the gas-phase reaction SiCl3(OSiMe3) → SiCl3 + OSiMe3 by a collision-limit estimate on CCSD(T)//PBE0-D3(BJ) (remark: not checked against measurements) => log10 of an upper bound on the high-pressure rate constant in s⁻¹ (200 °C) -44.4, log10 of an upper bound on the high-pressure rate constant in s⁻¹ (300 °C) -33.2, log10 of an upper bound on the high-pressure rate constant in s⁻¹ (400 °C) -25.3